the chromium cobalt phosphide CrCo3P4 (space group Pm, No. 6) was studied in r2SCAN meta-GGA, where its Fermi-level density of states equals 0.28 per eV per atom.